DFT results

monoclinic disilver carbonate, at 12 GPa by r²SCAN → GH 27.92 GPa, isotropic Young's modulus in the Voigt–Reuss–Hill (VRH) scheme 78.65 GPa, Hill-averaged Poisson ratio 0.408, speed of sound (longitudinal, polycrystalline) 5.059 km/s, vt (polycrystal) 1.990 km/s